Computed values

Compound; Space group; Method; Bulk modulus B [GPa]
LaAuNiZn; R3m; PET-OMat-S (machine-learned potential); 77
GdYIr3Ga; R3m; PET-OMat-S (machine-learned potential); 159
trigonal Al6As5N; P31m; PET-OMat-S+D3(BJ) (machine-learned potential); 85
monoclinic Y2Se3; P2_1/m; PET-OMAD-S (machine-learned potential); 30
monoclinic ZrTaTi2Si4; Pm; DFT (PBEsol); 168
trigonal CaScAg2Pb2; P-3m1; hybrid DFT (HSE06); 48
hexagonal Na3Sr3P2Sb; P-62m; PET-OMat-S (machine-learned potential); 34
triclinic NaAlP2Se4S2; P1; rVV10; 27
rhombohedral CaSr2Br6; R-3m; rVV10; 17
tetragonal AuAlS2; P4_2/m; rev-vdW-DF2; 16
tetragonal Ca8CdPd3; P422; DFT (PBEsol); 38
rhombohedral Na2PtBr6; R-3; HSE06+D3(BJ); 19
Ta4Rh3Au5; Cm; DFT (PBEsol); 227
cubic TaNbW2; Fm-3m; optB88-vdW; 245
tetragonal AgAlSiS4; I-4; DFT-LDA; 47
tetragonal SnSi5C6; P-4m2; PET-OMat-S (machine-learned potential); 189